| Crystal | Symmetry | Method | Result |
|---|---|---|---|
| Bi2Tc2O7 | Ima2, orthorhombic | DFT (r2SCAN) | net magnetic moment 0.0 μB/atom |
| Mn8Si | I4/mmm | DFT (r2SCAN) | theoretical band gap 0.0 eV |
| Bi3GaTe6 | P3m1, trigonal | r2SCAN+rVV10 | theoretical least direct gap 0.37 eV |
| Th2Pt2Cd | P4/mbm, tetragonal | DFT (r2SCAN) | volume 24 Å³/atom |